DFT results

At the BEEF-vdW, on RPBE's structures level, a (001)-oriented surface of TiGeTe [P4/nmm, No. 129] (slab: large) shows an adsorption energy of Cl by BEEF-vdW of 0.20 eV. According to r2SCAN meta-GGA, RbSrLa(PO₄)₂ [P6₄, No. 172] has a formation energy of -3.1 eV/atom. At the r2SCAN meta-GGA level, LaInN₂ [R-3m, No. 166] shows a density of 7.61 g/cm³, an energy above competing phases of 103 meV/atom and a cohesive energy of 4.69 eV/atom. According to r2SCAN meta-GGA, Li₂Ca₂ZnGeAs₄ [C2/m, No. 12] has a shear modulus of 37 GPa and a Young's modulus of 90 GPa.